Within r2SCAN on r2SCAN+rVV10 geometries, a C atom (in CF; bonded to F, and to O and Hf of the surface) of reacted CF2 (split into CF (on Hf and O) and F (on Hf)) on clean m-HfO2(-111) (coverage 0.76 per nm²) (remark: other products may be lower) is found to have a C Bader charge (ground state) of 1.23 e.